With optB86b-vdW, we obtain for Li$_3$CrMo$_2$O$_6$ (C2/m) (remark: not the ground state; doubtful: it includes the strain energy of another functional's geometry) a mixing enthalpy with respect to R-3m LiMoO$_2$ and R-3m LiCrO$_2$ of 44.48 meV/atom.